DFT (r2SCAN) run on amorphous In-Zn-O with In:Zn = 1:3, O atom (bonded to 2 In and 2 Zn; to 3 In and 2 Zn without the defect; 2.79 Å from the defect) at an O vacancy holding one H (charge -1; as H on metal; the missing O was bonded to 3 In and 1 Zn; nearest metals In at 1.7 Å, Zn at 2.0 Å, Zn at 2.2 Å, Zn at 2.7 Å and Zn at 3.0 Å) (remark: such values missed their lab check; a learned potential made the glass; it may ionize in a larger cell; metals trap two of the electrons, and in HSE06 such forms are almost never as stable as charge +1) finished: ¹⁷O quadrupolar coupling constant C_Q = 2.88 MHz, EFG asymmetry parameter η = 0.64
transition-state theory on optB88-vdW//r2SCAN+rVV10 run on clean (0001) facet of Ru, reaction [C7H5O]* + Ru(tmm)(CO)3 → [C7H5O]Ru(tmm)(CO)2* + CO (Ru(tmm)(CO)3 = tricarbonyl(trimethylenemethane)ruthenium) at a full inhibitor layer of benzaldehyde (bound by benzaldehyde → C7H5O* + ½ H2; 2.5 per nm²), less one molecule per cell,, supercell area 1.57 nm², p_gas = 10 Pa (remark: not checked against measurements; with estimated vibrations) finished: log10(r_net / s⁻¹) per site at 150 °C, competing reactions neglected = -10.8, log10(r_net / s⁻¹) per site at 250 °C, competing reactions neglected = -9.0, log10(r_net / s⁻¹) per site at 350 °C, competing reactions neglected = -7.7
hybrid DFT (HSE06) run on defect complex V_O + 2 F near the heterointerface of an amorphous HfO2 film on amorphous InGa3Zn2O8, at a depth of 6.3 Å in amorphous InGa3Zn2O8 from interface 1 (remark: one site in one model; a nearby site is lower; a lower state of another sort isn't counted; a lower structure may be missing; not checked against measurements) finished: E_bind (>0 if bound) with respect to 2 separate F_i at 5.4 Å inside a-InGa3Zn2O8, E_F at the a-InGa3Zn2O8 valence-band maximum = -3.26 eV, F binding energy, positive when bound, referenced to 2 separate F_i 5.4 Å into a-InGa3Zn2O8, E_F at mid-gap of a-InGa3Zn2O8 = 2.47 eV
r2SCAN+rVV10 run on short-circuited VN(001)/KNbO3(001)/VN(001) heterostructure with KNbO3 in the tetragonal P4mm phase, 17 cation planes thick, ending in NbO2, rock-salt VN strained to fit the film, abrupt single-domain model (remark: not checked against measurements; carriers spilled into the film in r2SCAN+rVV10, so barriers and fields reflect a pinned band edge, not the interface) finished: out-of-plane polarization at the film center normalized to the bulk value = 94 %
HISS run on diamond cubic Si (space group Fd-3m), Tl on Si's site, net spin 1 μB at charge 0 and 0 μB at charge -1 (remark: such barriers missed their lab check, and real ones can be far lower) finished: ΔE_b for electron capture, q = 0 (classical, from potential energy curves along the configuration coordinate) = 1.07 eV
RPBE//rev-vdW-DF2 run on adsorbed layer of P atoms on Ni/Si-terminated NiSi(111), periodic surface cell of 1.16 square nanometres (remark: not checked against measurements) finished: mean energy of formation per adsorbate from PH3(g) and H2(g) at 13.8 per nm² = -0.05 eV, mean energy of formation per adsorbate from PH3(g) and H2(g) at 15.5 per nm² = 0.14 eV
HSE06-D3(BJ)//r2SCAN+rVV10 run on amorphous WO3 with 4.1 OH/nm² (model of the native oxide on W), reaction O-H* + Ru(dmpd)2 → O-Ru(dmpd)* + Hdmpd (Ru(dmpd)2 = bis(2,4-dimethylpentadienyl)ruthenium), 1.46 nm² periodic slab model (remark: not checked against measurements; one patch of a glass that a learned potential made) finished: reaction energy from the separated reactants to the adsorbed products = -1.41 eV, E(separated products) − E(separated reactants) = -0.38 eV, desorption energy E_des of the gas-phase product = 1.03 eV
scalar-relativistic PBE0 run on an isolated pair of neutral Cl and Sn atoms, lowest electronic state found, relative to the separate atoms (remark: not checked against measurements) finished: interaction energy at a separation of 0.25 Å = 8921.4 eV, interaction energy at a separation of 0.3 Å = 5960.0 eV, interaction energy at a separation of 0.35 Å = 4070.4 eV, interaction energy at a separation of 0.4 Å = 2853.8 eV, interaction energy at a separation of 0.45 Å = 2067.5 eV, interaction energy at a separation of 0.5 Å = 1540.9 eV